RhCo₂Ni (space group Pmm2), +1.5% biaxial strain in the (001) plane, other dimensions held by MACE-MPA-0 (machine-learned potential) -> energy difference ΔE with respect to the unstrained lattice 7.911 meV per atom, average in-plane stress (tensile positive) 6.780 GPa
Cr₅B₃ (space group I4/mcm), +3.38% shear strain between [001] and [100] by PET-MAD-S 1.6 (machine-learned potential) -> energy difference ΔE with respect to the unstrained lattice 6.435 meV per atom, shear stress σ_s 6.797 GPa
ordered KTa₀.₇₅Nb₀.₂₅O₃ (space group Im3̄m), +2% biaxial strain in the (111) plane by DFT-PBEsol -> energy difference ΔE with respect to the unstrained lattice 10.68 meV per atom, average in-plane stress (tensile positive) 6.790 GPa
orthorhombic perovskite potassium niobium oxide, +4.5% shear strain between [001] and [100] by CHGNet 0.3.0 (machine-learned potential) -> energy difference ΔE with respect to the unstrained lattice 5.032 meV per atom, shear stress σ_s 2.635 GPa
WAl₈ (space group I4/mmm), -1% biaxial strain in the (001) plane by PET-OMat-S (machine-learned potential) -> energy difference ΔE with respect to the unstrained lattice 1.493 meV per atom, average in-plane stress (tensile positive) -1.506 GPa
Co₂Ga₂Ge (space group P3̄m1), +2% biaxial strain in the (0001) plane, other dimensions held by DFT-r2SCAN (remark: doubtful) -> energy difference ΔE with respect to the unstrained lattice 12.28 meV per atom
PuSb (space group Fm-3m), +2.25% biaxial strain in the (001) plane, other dimensions held by SevenNet-0 (machine-learned potential) -> energy difference ΔE with respect to the unstrained lattice 12.89 meV per atom, average in-plane stress (tensile positive) 3.022 GPa
Ti2Pt3Ni3 (space group Pmmm), +0.5% uniaxial strain along [010] by DFT-PBEsol -> energy difference ΔE with respect to the unstrained lattice 0.213 meV per atom, stress along the uniaxial loading direction (positive for tension) 1.256 GPa
coesite (silicon dioxide), -1.6% biaxial strain in the (010) plane by non-SCC DFTB (tight binding) -> energy difference ΔE with respect to the unstrained lattice 4.295 meV per atom, average in-plane stress (tensile positive) -3.796 GPa
GeSe₂ (germanium diselenide) (space group I4̄2d), -0.5% biaxial strain in the (110) plane by MACE-MPA-0 (machine-learned potential) -> energy difference ΔE with respect to the unstrained lattice 0.134 meV per atom, average in-plane stress (tensile positive) -0.151 GPa
Co₂Pt₃Ni₂ (space group I4mm), +2.4% uniaxial strain along [110] by EAM (force field) (remark: doubtful) -> energy difference ΔE with respect to the unstrained lattice 1.665 meV per atom, stress along the uniaxial loading direction (positive for tension) 1.248 GPa
Cu₅Zn₂Ga (space group I4/mmm), +3.6% uniaxial strain along [110], other dimensions held by MACE-MPA-0 (machine-learned potential) -> energy difference ΔE with respect to the unstrained lattice 8.483 meV per atom, stress along the uniaxial loading direction (positive for tension) 5.514 GPa
HfTiSnS₆ (space group R3̄), +1.5% uniaxial strain along [11-20] by rev-vdW-DF2 -> energy difference ΔE with respect to the unstrained lattice 1.435 meV per atom, stress along the uniaxial loading direction (positive for tension) 1.516 GPa
L12 CrPd₃, -0.8% biaxial strain in the (001) plane by MACE-MPA-0 (machine-learned potential) -> energy difference ΔE with respect to the unstrained lattice 1.258 meV per atom, average in-plane stress (tensile positive) -1.702 GPa
anatase TiO2 (space group I41/amd), +1.5% shear strain between [001] and [110] by MACE-MPA-0 (machine-learned potential) -> energy difference ΔE with respect to the unstrained lattice 0.440 meV per atom, shear stress σ_s 0.805 GPa
Ag₇Cu (space group R3̄m), -3% biaxial strain in the (0001) plane by DFT-r2SCAN (remark: doubtful) -> energy difference ΔE with respect to the unstrained lattice 19.44 meV per atom
Sc₅Ge₃ (space group P6₃/mcm), -1.5% biaxial strain in the (0001) plane by DFT-PBEsol -> energy difference ΔE with respect to the unstrained lattice 6.950 meV per atom, average in-plane stress (tensile positive) -3.925 GPa
SrGaSiH (space group P3m1), +2.4% biaxial strain in the (10-10) plane, other dimensions held by DFT-r2SCAN -> energy difference ΔE with respect to the unstrained lattice 8.584 meV per atom, average in-plane stress (tensile positive) 2.925 GPa
KBa₂O₆I (space group R3̄), -0.8% uniaxial strain along [11-20] by SevenNet-l3i5 (machine-learned potential) (remark: doubtful: the cells may differ in a second way, such as a distortion that only some of them made, so their differences needn't come from the stated change) -> energy difference ΔE with respect to the unstrained lattice -0.193 meV per atom, stress along the uniaxial loading direction (positive for tension) 0.283 GPa
Cu₄Al₂InBS₈ (space group C2), -1% biaxial strain in the (001) plane by PET-OMAD-S (machine-learned potential) -> energy difference ΔE with respect to the unstrained lattice 1.667 meV per atom, average in-plane stress (tensile positive) -1.508 GPa
Mg₃Zn₃S₄Se₂ (space group P3m1), +1% uniaxial strain along [1-100] by PET-MAD-S 1.6 (machine-learned potential) -> energy difference ΔE with respect to the unstrained lattice 0.460 meV per atom, stress along the uniaxial loading direction (positive for tension) 0.681 GPa
Zn₄InAlO₇ (space group P6₃/mmc), -2.4% uniaxial strain along [1-100], other dimensions held by DFT-r2SCAN -> energy difference ΔE with respect to the unstrained lattice 5.170 meV per atom, stress along the uniaxial loading direction (positive for tension) -5.988 GPa
ordered Cd₀.₇₅Zn₀.₂₅S₀.₅Te₀.₅ (space group R3m), -0.5% biaxial strain in the (0001) plane by PET-MAD-S 1.6 (machine-learned potential) -> energy difference ΔE with respect to the unstrained lattice 0.391 meV per atom, average in-plane stress (tensile positive) -0.445 GPa
ordered GeS₀.₂₅Te₀.₇₅ (space group R3m), +1% biaxial strain in the (0001) plane, other dimensions held by DFT-PBEsol -> energy difference ΔE with respect to the unstrained lattice 1.369 meV per atom, average in-plane stress (tensile positive) 1.040 GPa